a free-standing (112) film of 16 cation layers cut from tetragonal (P42/nmc) HfO2, indexed on a 3.6 × 3.6 × 5.2 Å cell, bare, held to its symmetry; LDA on r2SCAN+rVV10 geometries (remark: not checked against measurements); parent bulk phase energy with the monoclinic (P21/c) bulk set to zero 114.6 meV per cation
c-Si, (Cᵢ–In_Si) defect complex, charge 0, spin 1/2, about Cs symmetry, nucleus: Si with 1 C at 1.83 Å, 3 Si at 2.33 to 2.48 Å and 1 In at 2.74 Å, 1.83 Å from the atom with the most spin; DFT-HSE06 (remark: sensitive to the k-mesh; rough, as it's sensitive to the k-mesh; the isotropic part lacks core polarization); smallest-magnitude principal value of the ²⁹Si hyperfine tensor 36.4 MHz; middle principal silicon-29 HFC value by magnitude 39.5 MHz; ²⁹Si principal hyperfine coupling constant of largest magnitude 40.9 MHz